| Compound | Symmetry | Case | Functional | Minimum O–O nearest-neighbor distance [angstrom] | Smallest separation between any oxygen atom and its nearest silicon neighbour [angstrom] | Smallest separation between any oxygen atom and its nearest cobalt neighbour [angstrom] | Minimum Si–Si nearest-neighbor distance [angstrom] | Smallest separation between any silicon atom and its nearest cobalt neighbour [angstrom] | Minimum Co–Co nearest-neighbor distance [angstrom] |
|---|---|---|---|---|---|---|---|---|---|
| cobalt silicide Co₂Si | Pnma | randomly located oxygen interstitial defects (O_i), 12.0 per 100 host sites, ferromagnetic initial configuration | DFT (PBEsol) | 3.51 | 1.75 | 1.97 | 2.86 | 2.15 | 2.36 |